* attack by H2F3⁻(aq) on the SiON model cluster Si(NH2)3-OSiH3 with rupture of the Si–O bond, explicit solvation by 3 further H2O, 1 mol dm⁻³ etchant, by an associative mechanism: B3LYP-D4/C-PCM (remark: this method missed its lab check; probably overstates the barrier, as another protonated group would leave first) increase in Gibbs energy at 25 °C across the pair of points setting the barrier in ωB97M-V 81.7 kJ/mol
* OH⁻-induced splitting of the Ge–O bond in a water-solvated germanium silicate cluster (GeF3-OSi(OH)3), explicit solvation by 3 further H2O, 1 mol dm⁻³ etchant, by an associative mechanism: B3LYP-D4/C-PCM (remark: this method missed its lab check) increase in Gibbs energy at 25 °C across the pair of points setting the barrier in ωB97M-V 34.7 kJ/mol
* the aqueous cleavage of the Hf-N bond of Hf(OH)3-NHHf(OH)3 (a cluster model of the oxidised surface of a nitride of Hf) by HF2⁻, 3 further explicit waters, etchant at 1 mol/L, a path on which the metal first binds the new group: B3LYP-D4/C-PCM (remark: this method missed its lab check; rough, as its top isn't a saddle; the metal has fewer neighbors than in many solids, so may react far more easily than its film; the metal may hold too few waters; ωB97M-V's barriers on metals are below measured ones; forms with a further bridge, which can be much lower, were left out) increase in Gibbs energy at 25 °C across the pair of points setting the barrier in ωB97M-V 55.3 kJ/mol
* cleavage of the In–As bond by HF in water for the In(OH)2(H2O)-AsH2 cluster model of InAs, 2 additional explicit waters, etchant concentration 1 mol/L, via initial coordination of the entering group to the metal: B3LYP-D4/C-PCM (remark: this method missed its lab check; the metal has fewer neighbors than in many solids, so may react far more easily than its film; the metal may hold too few waters; ωB97M-V's barriers on metals are below measured ones) increase in Gibbs energy at 25 °C across the pair of points setting the barrier in ωB97M-V 99.9 kJ/mol
* aqueous cleavage of the Si-Si bond of SiF3-SiF3 (a cluster model of silicon) by F⁻, explicit solvation by 3 further H2O, 1 mol dm⁻³ etchant, by an associative mechanism: B3LYP-D4/C-PCM (remark: this method missed its lab check) increase in Gibbs energy at 25 °C across the pair of points setting the barrier in ωB97M-V 46.5 kJ/mol
* the aqueous cleavage of the Al-O bond of Al(OH)2(H2O)-OAl(OH)2(H2O) (a cluster model of Al2O3) by HO2⁻ (keeping its O-O bond), 3 further explicit waters, etchant at 1 mol/L, a path on which the metal first binds the new group: B3LYP-D4/C-PCM (remark: this method missed its lab check; the metal has fewer neighbors than in many solids, so may react far more easily than its film; the metal may hold too few waters; ωB97M-V's barriers on metals are below measured ones; forms with a further bridge, which can be much lower, were left out) increase in Gibbs energy at 25 °C across the pair of points setting the barrier in ωB97M-V 44.4 kJ/mol
* aqueous reaction in which the HO2⁻ anion oxidizes the germanium–silicon bond of the SiGe model cluster Ge(SiH3)(OH)2-SiH3, 1 M etchant, +2 explicit H2O, multi-step oxidation: B3LYP-D4/C-PCM (remark: this method missed its lab check; ωB97M-V's barriers for Ge and SiGe are far above those from measured etch rates) increase in Gibbs energy at 25 °C across the pair of points setting the barrier in ωB97M-V 53.9 kJ/mol
* the aqueous cleavage of the Si-O bond of Si(OH)3-OH by water (helped by NH4⁺), 3 further explicit waters, etchant at 1 mol/L, associative path: B3LYP-D4/C-PCM (remark: this method missed its lab check) increase in Gibbs energy at 25 °C across the pair of points setting the barrier in ωB97M-V 91.3 kJ/mol
* the aqueous cleavage of the Si-Ge bond of SiH2(GeH3)-GeH3 (a cluster model of SiGe) by water, no further explicit waters, etchant at 1 mol/L, direct path with no adduct: B3LYP-D4/C-PCM (remark: this method missed its lab check; ωB97M-V's barriers for Ge and SiGe are far above those from measured etch rates) increase in Gibbs energy at 25 °C across the pair of points setting the barrier in ωB97M-V 173.5 kJ/mol
* Si-Ge bond breaking by HF2⁻(aq) in SiGe modeled as a Si(OH)F2-GeH3 cluster, explicit solvation by 3 further H2O, 1 mol dm⁻³ etchant, by an associative mechanism: B3LYP-D4/C-PCM (remark: this method missed its lab check; ωB97M-V's barriers for Ge and SiGe are far above those from measured etch rates) increase in Gibbs energy at 25 °C across the pair of points setting the barrier in ωB97M-V 49.0 kJ/mol
* Si–F bond cleavage in Si(OH)3-F by OH⁻ in aqueous solution, explicit solvation by 6 further H2O, 1 mol dm⁻³ etchant, by an associative mechanism: B3LYP-D4/C-PCM (remark: this method missed its lab check) increase in Gibbs energy at 25 °C across the pair of points setting the barrier in ωB97M-V 67.8 kJ/mol
* Ti–N bond cleavage in TiF3-NH2 (a cluster model of an oxidized titanium nitride surface) by H3PO4 in aqueous solution, 3 additional explicit waters, etchant concentration 1 mol/L, via initial coordination of the entering group to the metal: B3LYP-D4/C-PCM (remark: this method missed its lab check; the metal has fewer neighbors than in many solids, so may react far more easily than its film; the metal may hold too few waters; ωB97M-V's barriers on metals are below measured ones) increase in Gibbs energy at 25 °C across the pair of points setting the barrier in ωB97M-V 47.1 kJ/mol
* the aqueous cleavage of the Si-C bond of SiF3-CH2NH2 (a cluster model of a low-k film, as made or after a plasma) by acid hydrolysis with H3O⁺, 3 further explicit waters, etchant at 1 mol/L, associative path: B3LYP-D4/C-PCM (remark: this method missed its lab check) increase in Gibbs energy at 25 °C across the pair of points setting the barrier in ωB97M-V 146.9 kJ/mol
* aqueous cleavage of the Si-O bond of SiF3-OAl(OH)3⁻ (a cluster model of a silicate of Al) by water, pure water, 3 explicit water molecules added, via the associative pathway: B3LYP-D4/C-PCM (remark: this method missed its lab check; the metal has fewer neighbors than in many solids, so may react far more easily than its film; the metal may hold too few waters; forms with a further bridge, which can be much lower, were left out) increase in Gibbs energy at 25 °C across the pair of points setting the barrier in ωB97M-V 50.6 kJ/mol
* aqueous hydrolysis of the Si–N bond in the silicon nitride cluster model Si(NHSiH3)2(OH)–NHSiH3, assisted by acetic acid, explicit solvation by 3 further H2O, 1 mol dm⁻³ etchant, by an associative mechanism: B3LYP-D4/C-PCM (remark: this method missed its lab check; ωB97M-V's Si-N barriers are far below those from measured etch rates) increase in Gibbs energy at 25 °C across the pair of points setting the barrier in ωB97M-V 63.7 kJ/mol
* Ti-O bond breaking by HF2⁻(aq) in TiO2 modeled as a TiF3-OTi(OH)3 cluster, 3 additional explicit waters, etchant concentration 1 mol/L, via initial coordination of the entering group to the metal: B3LYP-D4/C-PCM (remark: this method missed its lab check; the metal has fewer neighbors than in many solids, so may react far more easily than its film; the metal may hold too few waters; ωB97M-V's barriers on metals are below measured ones; forms with a further bridge, which can be much lower, were left out) increase in Gibbs energy at 25 °C across the pair of points setting the barrier in ωB97M-V 42.2 kJ/mol